Simulation summary

| compound | symmetry | functional | result |
|---|---|---|---|
| TaMo | Cmme | MS-PBEl | density of states N(E) averaged over approximately E_F ± 0.2 eV 0.666 states/eV per atom; average Fermi velocity 6.075 10⁵ m/s |
| NbZrCN | Pmm2, No. 25 | DFT-PBEsol | resistivity ρ at 300 K 25 uOhm cm |